With r2SCAN+rVV10, we obtain for the etch step *RuO + *F → RuOF(g) (the Ru is an adatom, and takes F from the terrace) on Ru(0001) with 1.0 F per nm² on its terrace (1.01 nm² cell) (remark: not checked against measurements; a structure isn't fully relaxed; the open-shell product is less sure) a ΔE_des of the gaseous product of 5.08 eV and a desorption energy of the gaseous product from its lowest adsorbed form found of 5.27 eV.